DFT results

A Zn atom (bonded to 5 O at 1.92 to 2.30 Å) in a-InGaZnO₄ model prepared by cooling at 270 K/ps (defect-free, quenched sample 4) was studied in DFT (r2SCAN) (remark: such values missed their lab check; a learned potential made the glass), where its C_Q(⁶⁷Zn) equals -31.1 MHz and its ηQ equals 0.72.
A Zn atom (bonded to 4 O at 1.95 to 2.17 Å) in amorphous In-Ga-Zn oxide (In:Ga:Zn = 1:1:2) (defect-free, quenched sample 4) was studied in DFT (r2SCAN) (remark: such values missed their lab check; a learned potential made the glass), where its C_Q(⁶⁷Zn) equals 23.6 MHz and its ηQ equals 0.58.
A Zn atom (bonded to 4 O; to 5 O without the defect; 3.51 Å from the defect) at an O vacancy (charge +2; the missing O was bonded to 1 In, 1 Ga and 1 Zn; nearest metals In at 2.3 Å, Zn at 2.5 Å, Ga at 2.7 Å, In at 3.4 Å and In at 3.5 Å) in amorphous In-Ga-Zn oxide (In:Ga:Zn = 1:1:4) was studied in LAK on r2SCAN geometries (remark: such values missed their lab check; a learned potential made the glass), where its C_Q(⁶⁷Zn) equals 10.0 MHz.
Within LAK on r2SCAN geometries, a Zn atom (bonded to 5 O at 1.92 to 2.30 Å) in amorphous gallium zinc oxide with an atomic Ga:Zn ratio of 1:2 (defect-free, quenched sample 2) (remark: such values missed their lab check; a learned potential made the glass; the sign means little, as η is near 1) is found to have a C_Q(⁶⁷Zn) of 15.6 MHz.